Computed values

compound; symmetry; case; method; theoretical band gap [eV]
Y₄Hf₃Zr₃O₁₈; Cm, #8; pressurized to 7.5 GPa; HSE06 hybrid DFT; 4.50
PtSCl₂; P-1, #2; -; GLLB-SC; 3.03
TiAlPt₁₀P₂; I4/mmm, #139; -; DFT-LDA; 0.00
NaZrPO₅; C2/c, #15; (001) biaxial strain, ε = +3.6%; mBJ; 5.27